Computed values

tetragonal Ba1 Ca2 La1 Ni1 (P4/mmm, no. 123) / DFT-HSE06 / mean density of states in a window of roughly ±0.4 eV centred on E_F: 0.716 states/eV per atom / frequency of the highest optical mode at Γ in the computed cell: 173.3 cm-1
SrBi2TiO6 (R3), at 4 GPa / DFT-PBEsol / static dielectric constant κ: 31